First-principles data

With DFT (r2SCAN), we obtain for triclinic SnGe5Si (space group P-1) a calculated VBM–CBM gap of 0.44 eV.